Calculated properties

optB86b-vdW on r²SCAN geometries run on B2 Zr1 (No. 191), dissolved Zn, rich limits set by the pure elements or spontaneous vacancies, ignoring other compounds (remark: not checked against measurements; may not be converged with the cell's size; this route is in doubt) finished: equilibrium activation energy for diffusion by the interstitial mechanism, relative to its most stable site (Zr-rich limit) = 9.49 eV, equilibrium activation energy for diffusion by the interstitial mechanism, relative to its most stable site (B-rich limit) = 9.32 eV
r²SCAN on HSE06 geometries run on Hf1 O4 Zr1 (No. 7), complex formed by substitutional fluorine on the oxygen site and substitutional lanthanum on the hafnium site (F_O–La_Hf), polar orthorhombic phase, Hf and Zr in alternate (001) planes, charge +1, spin 1/2, on the O site with 1 Hf and 2 Zr at a mean 2.11 Å, about C1 symmetry, nucleus: O with 2 Hf at 2.03 to 2.15 Å and 1 Zr at 2.16 Å, 4.55 Å from the atom with the most spin (remark: a lower, rearranged state exists) finished: CQ(¹⁷O) = 1.18 MHz, Voronoi spin population of the atom = 0.030 electrons
r²SCAN + T-matrix and Boltzmann transport run on Ga1 In1 O4 Zn1 (No. 160), substitutional manganese on the zinc site (Mn_Zn), ordered model, charge +3, 2 unpaired electrons, no free-carrier scattering, 1e20 defects/cm³, 300 K, relaxation-time approximation (remark: this method missed its lab check on dopants that give free carriers; the defect's scattering is probably a little low; leaves out scattering by the defect's spin or reorientation; the real, disordered material conducts heat much less well) finished: phonon frequency at 50% cumulative lattice thermal conductivity = 1.3 THz, mean free path below which phonons carry 50% of the heat = 260 nm
r²SCAN+rVV10 run on SiO2 (amorphous, surface OH: 4.1 nm⁻²), band of the O-H stretch of weakly hydrogen-bonded OH bonded to Hf and Si (one mode per cell) at the reacting site after the step O-H* + O-Hf(OH)3* → (O)2Hf(OH)2* + H2O (earlier: HfCl4 binds at O-H and loses Cl as HCl, then H2O replaces the grafted group's Cl with OH, releasing HCl (three times)), 1.5 nm² cell (remark: not checked against measurements; one small patch, and a learned potential made the glass; the product may have lower forms) finished: IR intensity per cell from the dynamic dipole normal to the surface = 6.2 km/mol
rev-vdW-DF2 run on surface dissociation step RuHCl3* + * → RuCl3* + H* on Al/Ru-terminated RuAl(110) finished: TS Ru···H distance (bond cleavage) = 2.11 Å, ν‡ (magnitude of the imaginary frequency, fixed slab) = 389 cm^-1, net QTAIM charge on the adsorbate in the transition state = -1.93 e, ZPE(TS) − ZPE(reactant state) = -0.08 eV
HSE06 run on O vacancy near where SiO2 meets the (1-100) face of 4H-SiC, 0.4 Å into the amorphous SiO2 from interface 1, at a site bonded to 2 Si, Fermi level at the VBM of 4H-SiC, against O2 molecules (remark: one site in one model; not checked against measurements) finished: ΔHf (q = +2) = 4.53 eV, ΔHf (q = +1) = 5.18 eV, ΔHf (q = 0) = 5.29 eV
HSE06 run on wurtzite AlN, substitutional technetium on the aluminum site (Tc_Al), charge +1, spin 1/2, about Cs symmetry, nucleus: Al with 4 N at 1.87 to 1.92 Å, 2.97 Å from the atom with the most spin, mean of 2 alike finished: e²qQ/h of ²⁷Al = 5.06 MHz, asymmetry of the EFG tensor = 0.80, Voronoi spin population of the atom = 0.002 electrons, integrated s spin density inside the atomic PAW sphere = 0.001 electrons, l = 1 component of the spin population in the atom's PAW sphere = 0.001 electrons
PBEsol on r²SCAN+rVV10 geometries run on freestanding (111)-oriented HfO2 thin film 6 cation layers thick, cut from the ferroelectric orthorhombic Pca2_1 phase, polar axis c, with 1 × (OH⁻ added on the positive face and H⁺ added on the negative face), doped with 2 N for O and 1 O vacancy per 45 Å² cell, dopants in the middle layers (remark: not checked against measurements; the doped film is only metastable; sensitive to the arrangement of H; its sign can depend on which middle layer the dopants took) finished: change in E_vac(positive polar face) − E_vac(negative polar face) due to doping = 0.10 eV
ωB97M-V/C-PCM//B3LYP-D4 run on hydrolytic Si–O bond scission of Si(OH)3-OH by H3O⁺ in aqueous acid, 6 further explicit waters, etchant at 1 mol/L, an alternative to the lowest path found, associative path (remark: this method missed its lab check; probably too high, as the hydronium must stay beside the bond) finished: Gibbs free energy barrier at 25 °C (largest rise from the reactants or any preceding minimum) = 68.1 kJ mol⁻¹
RPBE run on diffusion of the pair of substitutional C and a vacancy on N sites along the Σ3 (111)[1-10] symmetric tilt grain boundary in rock-salt TiN (remark: not checked against measurements) finished: point-defect segregation energy from bulk TiN (negative if exothermic) = -0.14 eV
r²SCAN+rVV10 run on (0001)-oriented β-Si3N4 with 6.0 NH2 and 6.0 NH surface species per nm², loss peak (mostly the N-C stretch of CH2 bonded to C and N) in the infrared difference spectrum (after less before, reacting groups only, field normal to the surface, 20 cm-1 line width) of the step N-Hf(NH2)(NEtMe)2* + NH3 → N-Hf(NH2)2(NEtMe)* + HNEtMe (earlier: Hf(NEtMe)4 binds at N-H and loses NEtMe as HNEtMe, then NH3 replaces the grafted group's NEtMe with NH2, releasing HNEtMe), 1.5 nm² cell (remark: such values missed their lab check in r2SCAN+rVV10; the product may have lower forms) finished: harmonic normal-mode frequency = 1167 cm^-1
r²SCAN-D4//ωB97X-D3(BJ) run on the gas-phase protolysis SiCl3I + HI → SiCl2I2 + HCl finished: enthalpy of reaction at 298 K = 19.2 kJ mol⁻¹
r²SCAN on r²SCAN+rVV10 geometries run on bare Cu(111), surface Cu atom (bonded to 9 Cu, and to La of the adsorbate; level with the adsorbate-free surface's top heavy atom) beside intact adsorbed LaCp3, coverage 1.14 per nm² (remark: at best metastable, as a reacted form is lower) finished: Bader atomic charge q(Cu) in the electronic ground state = -0.19 e, net Bader charge of the core-ionized copper atom, core-hole charge included = 0.28 e
transition-state theory on RPBE run on isolated iridium adatom on the (111) surface of aluminum subjected to 3% tensile biaxial strain (remark: not checked against measurements; the adatom is metastable, as it's lower once it enters or rearranges the surface; it's partly embedded in the top layer; the prefactor is assumed, and may be tenfold off) finished: rate constant k_hop(25 °C) per path, easiest direction = 2000 s⁻¹, rate constant k_hop(100 °C) per path, easiest direction = 210000 s⁻¹, rate constant k_hop(250 °C) per path, easiest direction = 4.3e+07 s⁻¹, rate constant k_hop(400 °C) per path, easiest direction = 8.8e+08 s⁻¹
PBEsol on rescaled r²SCAN geometries run on Mo3 Si1 (No. 223), S trapped at a vacancy of Mo (remark: not checked against measurements) finished: log10 of the vacancy concentration per host atom required to trap 50% of the S at 100 °C = -81.3, log10 of the vacancy concentration per host atom required to trap 50% of the S at 400 °C = -45.2, log10 of the vacancy concentration per host atom required to trap 50% of the S at 800 °C = -28.4
r²SCAN on HSE06 geometries run on theta-Al2O3 (C2/m), Mg on Al's site next to Mg on Al's site, charge 0, spin 1, on the Al site with 6 O at a mean 1.93 Å and the Al site with 6 O at a mean 1.93 Å, about Ci symmetry, nucleus: O with 2 Al at 1.75 to 1.92 Å and 2 Mg at 2.01 to 2.06 Å, 2.83 Å from the atom with the most spin, mean of 2 alike finished: CQ(¹⁷O) = -1.83 MHz, Voronoi spin population of the atom = 0.045 electrons
rev-vdW-DF2 run on bare tetragonal SrTiO3(001), TiO2-ended, ordered monolayer of the sulfonic acid C6H6O3S (R-SO3H → RSO3* + H*, R = phenyl, H* on a surface anion), 3.3 molecules per nm², 1 per cell finished: mean number of adsorbate–substrate bonds = 2 per molecule, average O–Ti bond length (molecule–surface) = 2.06 Å
PBEsol on HSE06 geometries run on 4H-SiC, substitutional rhodium on the silicon site (Rh_Si), 4H polytype, charge -1, spin 1, on the hexagonal site of Si, about Cs symmetry, nucleus: C with 4 Si at 1.87 to 1.89 Å, 4.77 Å from the atom with the most spin, mean of 4 alike (remark: the ground state is unsure) finished: ¹³C isotropic hyperfine parameter a_iso = 7.86 MHz, ¹³C anisotropic hyperfine parameter b (A∥ = a + 2b) = 0.97 MHz, Voronoi spin population of the atom = 0.019 electrons
r²SCAN-D4//ωB97X-D3(BJ) run on gas-phase abstraction Ti(CH3)2Cp2 + CH3 → Ti(CH2)(CH3)Cp2 + CH4 (remark: the same calculation in ωB97M-V missed its lab check on transition metals' reaction enthalpies) finished: enthalpy of reaction at 298 K = -34.9 kJ mol⁻¹
r²SCAN ΔSCF run on baddeleyite (ZrO2), complex formed by substitutional fluorine on the oxygen site and substitutional scandium on the zirconium site (F_O–Sc_Zr), charge 0, on the O site with 3 Zr at 2.05 to 2.16 Å, atom: Sc with 6 O at 2.06 to 2.32 Å and 1 F at 2.18 Å, part of the defect (remark: such values missed their lab check, which had only other elements) finished: Sc 2p binding energy minus that of scandium substituting for zirconium in charge state -1 = 0.46 eV, initial-state contribution to the Sc 2p core-level shift relative to substitutional Sc on the Zr site in charge state -1 = 0.43 eV, final-state contribution to the Sc 2p core-level shift relative to Sc on the Zr site in charge state -1 = 0.03 eV
r2SCAN run on amorphous Ga-Zn oxide (Ga:Zn = 2:1), 24 Zn atoms, defect-free, quenched sample 8 (remark: not checked against measurements; a learned potential made the glass) finished: average initial-state chemical shift in Zn 1s binding energy for the 3 sites that are 3-fold coordinated by oxygen, referenced to the mean over all zinc sites = 0.71 eV, average initial-state chemical shift in Zn 1s binding energy for the 20 sites that are 4-fold coordinated by oxygen, referenced to the mean over all zinc sites = -0.12 eV
HSE06 run on Sr- and W-codoped o-Hf0.5Zr0.5O2 (Pca2₁), Sr at 6.25% and W at 6.25% of the cation sublattice, stress-free, one quasi-random Hf14Zr14Sr2W2O64 cell, single domain, axis 1 the long one and 3 along the polarization as counted from fluorite (remark: not checked against measurements) finished: d33 = -2.3 pm/V, d31 = -12.4 pm/V, d32 = -1.7 pm/V, d15 = -7.1 pm/V, d24 = 6.0 pm/V, d33,f of a substrate-clamped film along the c axis = -5.16 pm/V
ωB97M-V/SMD//B3LYP-D4 run on the aqueous cleavage of the Ge-Si bond of GeH(SiH3)(OH)-SiH3 (a cluster model of SiGe) by NH2O⁻, 3 further explicit waters, etchant at 1 mol/L, direct path with no adduct (remark: this method missed its lab check) finished: reactant complex (RC) electronic energy relative to infinitely separated reactants = -54.0 kJ mol⁻¹, electronic energy change from the separated reactants to the intermediate in which the bond is broken and the central atom bears a new group = 9.9 kJ mol⁻¹, ΔE(TS2, H transfer) relative to separated reactants = 36.3 kJ mol⁻¹, relative electronic energy of the product complex (separated reactants set to zero) = -59.9 kJ mol⁻¹
a mean-field microkinetic model on rev-vdW-DF2 (worse than guessing on published processes) run on TiSi growth by thermal ALD from sequential pulses of TiBr4 and SiH3CH3 on Si-terminated TiSi(210) (indexed with b < c < a), doses: 10 Pa for 2 s then 100 Pa for 10 s, with 5 s purges (remark: this model missed its lab check; saturation is unsure, as dense layers rebuild the surface; no growth of TiSi, with solid C favoured; that may be false, as this functional puts deposition too far uphill) finished: net Si growth per cycle at 100 °C = 0.00 atoms/nm², net Ti growth per cycle at 100 °C = 0.00 atoms/nm², net Si growth per cycle at 200 °C = 0.00 atoms/nm², net Ti growth per cycle at 200 °C = 0.00 atoms/nm², net Si growth per cycle at 300 °C = 0.00 atoms/nm², net Ti growth per cycle at 300 °C = 0.00 atoms/nm²